{"compound": "Σ19 (116)[1-10] symmetric tilt grain boundary in CsCl-type IrAl", "method": "r²SCAN", "shortest Al-Al distance [Å]": 2.62, "shortest Al-Ir distance [Å]": 2.43, "shortest Ir-Ir distance [Å]": 2.74}
{"compound": "GaN", "system": "O_N, defect charge +1, concentration 1e20 cm⁻³, carrier-phonon scattering not included", "method": "PBEsol (partly with r²SCAN force constants) + T-matrix and Boltzmann transport", "remark": "the same calculation in r2SCAN missed its lab check on dopants that give free carriers", "mean phonon-defect scattering rate from the mass change alone (1 THz) [ns⁻¹]": 3.8e-05, "mean phonon-defect scattering rate from the mass change alone (1.5 THz) [ns⁻¹]": 0.00019, "mean phonon-defect scattering rate from the mass change alone (2 THz) [ns⁻¹]": 0.00060, "mean phonon-defect scattering rate from the mass change alone (3 THz) [ns⁻¹]": 0.0030, "mean phonon-defect scattering rate from the mass change alone (4 THz) [ns⁻¹]": 0.013, "mean phonon-defect scattering rate from the mass change alone (6 THz) [ns⁻¹]": 0.016}
{"compound": "CH2C(CH)CH2_ads → CH2C(C)CH2_ads + H_ads on aluminum-terminated RuAl(100)", "method": "harmonic transition-state theory on optB88-vdW//rev-vdW-DF2", "remark": "the same calculation in rev-vdW-DF2 missed its lab check on barriers; the barrier may be too low, as DFT didn't follow the whole path", "log10 of the forward rate constant in s⁻¹ (200 °C)": -0.3, "log10 of the forward rate constant in s⁻¹ (300 °C)": 2.0, "log10 of the forward rate constant in s⁻¹ (400 °C)": 3.6, "log10 of the backward rate constant in s⁻¹ (300 °C, per site at unit coverages)": 5.2}
{"compound": "amorphous In-Ga-Zn-O (In:Ga:Zn = 3:1:1)", "system": "O atom (bonded to 3 In and 1 Zn; 3.53 Å from the defect) at an O vacancy holding one H (charge +1; as H on metal; the missing O was bonded to 3 In and 1 Ga; nearest metals Ga at 2.0 Å, In at 2.3 Å, In at 2.4 Å, In at 2.5 Å and In at 2.9 Å)", "method": "r²SCAN", "remark": "not checked against measurements; a learned potential made the glass; without the cell's charged background, about 0.2 eV higher per unit of positive charge; with the core hole its sign may differ", "initial-state O 1s binding-energy shift (relative to its element's mean in the defect-free film) [eV]": 0.02, "initial-state O 1s binding-energy shift (relative to the same atom without the defect) [eV]": 0.03}